Q: What does DFT-HSE06 give for Fe3NiB2 (Fmm2, orthorhombic)?
A: The volume per atom is 9 Å3/atom.

Q: What does PET-OMat-S+D3(BJ) (machine-learned potential) give for half-Heusler ZrRhBi?
A: The shear modulus (VRH average) is 62.69 GPa, the VRH Young's modulus is 165.3 GPa, the single-crystal elastic constant C11 is 235.6 GPa, the single-crystal elastic constant C12 is 109.7 GPa, the single-crystal elastic constant C44 is 62.51 GPa and the Hill-averaged Poisson ratio is 0.318.

Task: estimate the r2SCAN+D3(BJ) result for Zn2Al2Se5 (P-3m1) (remark: without LO-TO splitting).
Answer: highest Γ-point phonon frequency 478 cm^-1

Q: What does SG4 give for TaVMn2 (Cmmm, orthorhombic)?
A: The volume per atom is 13 Å3/atom.

Task: estimate the GW (G0W0@r2SCAN) result for NaAlAsH (P63mc) (-1% uniaxial strain along [11-20]).
Answer: calculated bandgap energy 3.1 eV

Task: estimate the r2SCAN+D3(BJ)-ATM result for Sr2ScIn3O8 (Cm) (remark: doubtful: it includes the strain energy of another functional's geometry).
Answer: formation energy per atom -2.6 eV/atom

Task: estimate the DFT-HSE06 result for Mg2Zn5S7 (R3m, rhombohedral).
Answer: formation energy per atom -1.1 eV/atom

Q: What does DFT-r2SCAN give for Al2PAs (R3m) (on the lattice of Ga2PAs)?
A: The average distance from each atom to its closest neighbor is 2.386 Å and the average nearest-neighbor distance at the 4-coordinate Al site is 2.407 Å.

Q: What does DFT-r2SCAN give for La2CaNi2 (Cmmm, orthorhombic)?
A: The minimum optical phonon frequency ω_min at the Γ point (imaginary modes negative) is 52.71 cm^-1, the total EPC strength λ is 0.742 and the electron mean free path (EMFP) at room temperature is 2.809 nm.

Task: estimate the DFT-HSE06 result for CsVS2 (C2/c) (on the lattice of CsVSe2).
Answer: highest spin moment of any atom 1.918 μB

Task: estimate the DD-r2SCANH result for ordered Ga0.5Al0.5Se (Pnma, orthorhombic).
Answer: calculated bandgap energy 2.0 eV

Task: estimate the DFT-HSE06 result for Sc3Pd2Ru (P4/mmm, tetragonal).
Answer: incompressibility 128 GPa